DFT results

With HSE06+D3, we obtain for Kr [Fm$\bar{3}$m, no. 225] an electron effective mass m* of 0.53 m_0. In the lab, Kr (solid, Fm-3m) shows an electron mass of 0.5 m_e (from Wannier series of methyl iodide impurity, impurity absorption spectra).
With r²SCAN, we obtain for pyrite-type SnO$_{2}$ [Pa$\bar{3}$, no. 205] (shear strain of +2.25% between the [110] and [001] directions) an electron effective mass m* of 0.17 m_0. Measurements on unstrained SnO2 (P42/mnm) find an electron mass of 0.3 m_e (density-of-states).
Calculations on Ba3SrPb2O6 [P-3m1] with EV93 yield an electron effective mass m* of 0.61 m_0.
With rev-vdW-DF2, we obtain for NiPS$_{3}$ [C2/m, no. 12] (remark: doubtful) an electron effective mass m* of 1.23 m_0.
With r²SCAN, we obtain for CH4N2Se [Pmc21] (+1.8% shear strain between [100] and [001]) an electron effective mass m* of 1.90 m_0.
With GGA-PBEsol, we obtain for Al$_{2}$S$_{3}$ [C2/c, no. 15] an electron effective mass m* of 0.38 m_0.
With mBEEF, we obtain for Pb$_{3}$GeSe$_{4}$ [R$\bar{3}$m, no. 166] (remark: doubtful) an electron effective mass m* of 0.16 m_0.
Calculations on C$_{8}$H$_{12}$ [C2/c, no. 15] (at 2 gigapascals) with HSE06+D3(BJ) (remark: doubtful) yield an electron effective mass m* of 1.21 m_0.